Calculated properties

DFT-r2SCAN run on substitutional Si on the Ni sublattice at the Σ7 (321)/[-111] STGB in CsCl-type NiAl, solute coverage of one atom per 0.92 nm² (remark: not checked against measurements) finished: segregation energy from a substitutional site in bulk NiAl (negative if bound) (most stable site) = -1.33 eV